Calculated properties

Q: What does DFT (r2SCAN) give for LiSH (lithium hydrosulfide) (Ama2)?
A: The conduction-band effective mass is 0.57 m_0.